We ran r2SCAN+rVV10//rev-vdW-DF2 on the reaction Mo(cyclo[CCHCHCHCH])CpCl2* → MoCpCl2* + cyclo[CCHCHCHCH]* on Mo(110) (remark: the same calculation in rev-vdW-DF2 missed its lab check) and found that its activation barrier from the adsorbed reactant is 1.01 eV.
We ran optB88-vdW//rev-vdW-DF2 on the reaction Ru(C2H5)Cp(CO)2* → Ru(cyclo[CCHCHCHCH])(C2H5)(CO)2* + H* on Ru(0001) precovered with 5.0 C2H5 per nm² (1.59 nm² cell) (remark: the same calculation in rev-vdW-DF2 missed its lab check on clean surfaces' barriers; the layer rearranges into a higher form than its reference, and a lower one may exist; the search may have missed a lower arrangement of the layer) and found that its activation barrier from the adsorbed reactant is 0.69 eV and its energy of the transition state relative to the gas-phase reactant is -0.67 eV.
When the reaction CCHCHCO* → CHCHC* + CO* on Rh(111) is calculated with rev-vdW-DF2 (remark: this method missed its lab check), the activation barrier from the adsorbed reactant is 0.87 eV.
When the reaction CH3CC* → CH3C* + C* on Ir(111) is calculated with optB88-vdW//rev-vdW-DF2 (remark: the same calculation in rev-vdW-DF2 missed its lab check; the saddle has no imaginary mode on a rigid slab; the barrier may be too low, as DFT didn't follow the whole path), the activation barrier from the adsorbed reactant is 0.77 eV.
We ran RPBE//rev-vdW-DF2 on the elementary step *SiClN(C(CH$_3$)(NCH(CH$_3$)$_2$))(CH(CH$_3$)$_2$) → *SiN(C(CH$_3$)(NCH(CH$_3$)$_2$))(CH(CH$_3$)$_2$) + *Cl on δ-Ni$_2$Si(100) (Ni-terminated, axes b < a < c) and found that its activation barrier from the adsorbed reactant is 0.28 eV.
When the elementary step cyclo[CH(SiH$_3$)CHCHCHCH]* → C5H5* + SiH$_3$* on hexagonal MoSi$_2$(10-11) (Si termination) is calculated with rev-vdW-DF2 (remark: this method missed its lab check; the surface itself rearranges), the activation barrier from the adsorbed reactant is 1.47 eV and the energy of the transition state relative to the gas-phase reactant is 0.28 eV.
When loss of a C atom from CH$_2$C* to the Al/Co-terminated CoAl(110) surface, leaving CH$_2$* + C* is calculated with optB88-vdW//rev-vdW-DF2 (remark: the same calculation in rev-vdW-DF2 missed its lab check), the activation barrier from the adsorbed reactant is 1.97 eV.